At the DFT-PBEsol level, the (100) surface plane of monoclinic MoTa$_{5}$ (C2/m) (9.8 Å slab) shows a work function φ of 3.89 eV.
At the DFT-PBEsol level, the (100) surface plane of cubic Cl$_{6}$HgMnRb$_{2}$ (Fm$\bar{3}$m) (10.8 Å slab) (remark: not the ground state) shows a work function φ of 5.07 eV.
According to HSEsol, the (010) surface plane of orthorhombic Au$_{4}$GeZn (Fddd) (4.5 Å slab) has a work function φ of 4.96 eV.
At the DFT-PBEsol level, the (101) surface plane of tetragonal Ge$_{3}$La$_{2}$O$_{2}$Sc$_{4}$ (I4/mmm) (4.2 Å slab) shows a work function φ of 2.55 eV.
According to DFT-HSE06, a (100) film of ZrPd2Zn2 (about 11 Å thick (on the ordered crystal's own axes), with Au for the outermost Pd) has a work function φ of 4.51 eV.
At the DFT-r2SCAN level, the (10$\bar{1}$1) surface plane of rhombohedral CuNi (R$\bar{3}$m) (6.4 Å slab) shows a work function φ of 4.62 eV.
According to DFT-r2SCAN, the (100) surface of CaPdPtGe2 (I-4m2) (4.3 Å film) has a work function φ of 3.98 eV.
At the DFT-r2SCAN level, a (11-20) film of Ag$_{2}$CSc$_{2}$ (ca. 10 Å thick, in the ordered crystal's own setting, outermost Sc sites occupied by Hf) shows a work function φ of 3.57 eV.
According to DFT (LDA), a Br-for-Te substitution (next to 3 Bi) in a sheet of BiSbSeTe$_{2}$ (7.14% Br doping) (remark: doubtful) has a work function φ of 4.09 eV.
According to HISS, the (110) surface plane of monoclinic Mo$_{4}$Nb$_{4}$W$_{3}$ (C2/m) (4.4 Å slab) has a work function φ of 4.26 eV.
At the PBEsol+SOC level, the (001) surface plane of tetragonal Cu$_{4}$MnTe$_{4}$ (I$\bar{4}$2m) (5.9 Å slab) shows a work function φ of 4.53 eV.
According to DFT-PBEsol, the (11$\bar{2}$0) surface plane of hexagonal Mo$_{3}$NiRu$_{2}$ (P$\bar{6}$m2) (5.4 Å slab) has a work function φ of 4.40 eV.
According to DFT (LDA), the (100) surface plane of tetragonal LaNbOP (P4/nmm) (12.0 Å slab) has a work function φ of 3.63 eV.
At the DFT-r2SCAN level, the (001) surface plane of orthorhombic Au$_{6}$Cu$_{5}$ (Immm) (5.9 Å slab) (remark: doubtful) shows a work function φ of 4.96 eV.
At the DFT-r2SCAN level, the (10$\bar{1}$0) surface plane of hexagonal CaInMg (P$\bar{6}$2m) (20.7 Å slab) shows a work function φ of 3.15 eV.
According to SOGGA, the (311) surface plane of L12 NbRu$_{3}$ (7.0 Å slab) has a work function φ of 4.31 eV.
According to vdW-DF-C09, the (010) surface plane of orthorhombic Al$_{2}$CuGaIr$_{2}$Ti$_{3}$ (Amm2) (12.4 Å slab) has a work function φ of 4.17 eV.
At the DFT-HSE06 level, a (001) film of SbScV (≈13-Å-thick layer, indices in the ordered crystal's lattice basis) shows a work function φ of 3.62 eV.
According to DFT-PBEsol, a (100) film of Al$_{2}$TiV (thickness ≈ 8 Å, indexed as {110} in the underlying tetragonal cell, In substituted for the outermost Al) has a work function φ of 4.25 eV.
According to DFT-PBEsol, the (001) surface plane of tetragonal CoPt$_{2}$ (I4$_{1}$/amd) (22.9 Å slab) has a work function φ of 5.38 eV.
At the WC level, the (100) surface plane of tetragonal Mg$_{2}$Sn$_{5}$ (P4/mbm) (15.6 Å slab) shows a work function φ of 3.90 eV.
According to optB88-vdW, the (10$\bar{1}$0) surface plane of rhombohedral Al$_{4}$PtSi (R$\bar{3}$m) (3.7 Å slab) has a work function φ of 4.77 eV.
At the DFT-r2SCAN level, the (110) surface plane of cubic CuGaNiRh (F$\bar{4}$3m) (10.2 Å slab) shows a work function φ of 4.87 eV.
According to DFT-r2SCAN, a neutral Se-site vacancy in a sheet of SSeTa (supercell size: 36 atoms) (remark: doubtful) has a work function φ of 5.56 eV.